Computed values

one-shot HSE06 on r2SCAN+rVV10 orbitals and geometries gives a free-standing (101) film of 8 cation layers cut from polar orthorhombic (Pca21) ZrO2 (polar axis c, with 2 H2O taken up on each face per 37 Å² cell) (remark: not checked against measurements) an energy of the crystal that it was cut from relative to the bulk monoclinic (P21/c) phase of 62.4 meV per cation.
optB88-vdW//rev-vdW-DF2 gives Si2H6_ads + F_ads → SiH3SiH2_ads + HF_ads over MnP-type RhSi(011) with Si termination (cell axes b < a < c) (remark: not checked against measurements; an adsorbate has partly split) a reaction energy (each species adsorbed separately) of 0.60 eV.
r²SCAN predicts that an In atom (bonded to 6 O; 3.88 Å from the defect) at an O vacancy holding one H (charge -1; as H on metal; the missing O was bonded to 3 In and 1 Zn; nearest metals Zn at 1.9 Å, In at 2.2 Å, In at 2.6 Å, In at 3.1 Å and Zn at 3.7 Å) in amorphous multicomponent oxide with In, Ga and Zn cations in a mole ratio of 1:1:2 (remark: such values missed their lab check, which had only other elements; a learned potential made the glass; metals trap two of the electrons, and in HSE06 such forms are almost never as stable as charge +1; includes a lasting rearrangement of the glass) has a quadrupole coupling C_Q of ¹¹⁵In of -279 MHz and a field-gradient asymmetry η of 0.47.
HSE06 ΔSCF predicts that an O atom (bonded to 3 Hf at 2.12 to 2.34 Å; 3.5 Å from the defect's centre; 2.1 Å into the amorphous HfO2 from the interface) at an O vacancy (charge +2; 4.4 Å into the amorphous HfO2 from the interface) in a stack of amorphous HfO2 film on amorphous In3GaZn2O8 (remark: atoms' shifts narrowly missed their lab check; one small model of the interface; includes a wider rearrangement of the stack; atoms move off their sites; the defect has rebonded away from its first site; includes this model's interface dipole) has a core-level O 1s binding-energy shift (relative to the mean line inside the amorphous In3GaZn2O8 without the defect) of 0.17 eV.
B2GP-PLYP-D3(BJ)//ωB97X-D3(BJ) predicts that the gas-phase DI channel e⁻ + HfF(OH)2 → 2e⁻ + Hf(OH)2⁺ + F (remark: not checked against measurements) has a thermochemical threshold energy at 0 K of 13.21 eV.
transition-state theory on ωB97M-V//r2SCAN+rVV10 with a CCSD(T) cluster correction predicts that the etch step (*Si)2(*SiCl)SiCl + HCl(g) → (*Si)(*SiCl)SiCl2 + *SiH (HCl breaking the Si-Si back bond) on Si(100)-(2×1), with one Cl on each dimer atom (1.18 nm² cell) (remark: r2SCAN+rVV10 missed its lab check on barriers) has a log10 of the rate of crossing the barrier in s⁻¹ (from the gas at 1 Torr, per free site, 25 °C) of -26.2, a log10 of the rate of crossing the barrier in s⁻¹ (from the gas at 1 Torr, per free site, 250 °C) of -13.7, a log10 of the rate of crossing the barrier in s⁻¹ (from the gas at 1 Torr, per free site, 600 °C) of -7.0 and a log10 of the rate constant of crossing the barrier in s⁻¹ (from the adsorbed state, 25 °C) of -19.9.
transition-state theory on ωB97M-V//r2SCAN+rVV10 predicts that the ligand transfer F* + BCl3 → Cl* + BFCl2, which hands Cl to a top Hf atom (originally bonded to 6 F) on HfF4 in amorphous form (1.39 nm² surface cell) (remark: r2SCAN+rVV10 missed its lab check on barriers; a lower path may exist; much of the barrier may be the way back from a partly reacted state; one site of one small amorphous model) has a log10 of the rate of crossing the barrier in s⁻¹ (from the gas at 1 Torr, per free site, 150 °C) of 4.6, a log10 of the rate of crossing the barrier in s⁻¹ (from the gas at 1 Torr, per free site, 250 °C) of 3.9 and a log10 of the rate of crossing the barrier in s⁻¹ (from the gas at 1 Torr, per free site, 350 °C) of 3.4.
RPBE on r2SCAN geometries gives 1/3[11-20](0001) slip in WC (P-6m2) (remark: not checked against measurements) a unstable stacking fault energy (relaxed only along the normal) of 4163 mJ/m².
HSE06 on r2SCAN geometries gives an H atom (of a hydroxyl; nearest O at 0.963 and 2.53 Å; its O has In at 2.12 Å (which has 6 O), In at 2.12 Å (6 O)) at an O vacancy holding two H (charge +2; as one H on metal and a hydroxyl; the missing O was bonded to 2 Ga and 1 Zn; nearest metals Ga at 1.8 Å, Ga at 1.9 Å, Zn at 2.5 Å, Zn at 3.9 Å and Ga at 3.9 Å) in amorphous InGaZnO4 (remark: such values missed their lab check, which had only other elements; a learned potential made the glass) a quadrupole coupling C_Q of ²H of 0.313 MHz and a field-gradient asymmetry η of 0.06.
optB88-vdW//rev-vdW-DF2 predicts that the reaction 11 Al(C2H5)3(g) + 2 Ta(CH3)3Cl2(g) → Ta2Al(s) + 6 Al(C2H5)2(CH3)(g) + 4 Al(C2H5)2Cl(g) + 13/2 C2H4(g) + 13/2 C2H6(g) (remark: this method missed its lab check, putting depositions too far uphill) has an electronic reaction energy of -1.98 eV, a reaction free energy with each gas at 1 bar (200 °C) of -8.83 eV, a reaction free energy with each gas at 1 bar (300 °C) of -10.18 eV and a reaction free energy with each gas at 1 bar (400 °C) of -11.50 eV.
transition-state theory on HSE06-D3(BJ)//r2SCAN+rVV10 gives the reaction Ru(tmm)(CO)3 → Ru(tmm)(CO)2* + CO (Ru(tmm)(CO)3 = tricarbonyl(trimethylenemethane)ruthenium) on amorphous Al2O3 with 7.2 OH/nm² (supercell area 1.11 nm², p_gas = 10 Pa) (remark: r2SCAN+rVV10 missed its lab check on sticking probabilities; a lower path may exist; one patch of a glass that a learned potential made; the slab has a lower form) a log10 of the net rate per site in s⁻¹, ignoring competing reactions (150 °C) of -10.0, a log10 of the net rate per site in s⁻¹, ignoring competing reactions (250 °C) of -8.2, a log10 of the net rate per site in s⁻¹, ignoring competing reactions (350 °C) of -6.9 and a log10 of the net rate per site in s⁻¹, ignoring competing reactions (450 °C) of -5.9.
BEEF-vdW on rescaled rev-vdW-DF2 geometries gives P-substituted PtSi(011) (Si-terminated, one Si → P, site depth 5.1 Å) (lattice constants ordered b < a < c) (remark: the same calculation in rev-vdW-DF2 missed its lab check on pure metals) a substitution energy (P taken from gaseous PH3 minus 3/2 H2, Si returned to solid Si) of 0.77 eV.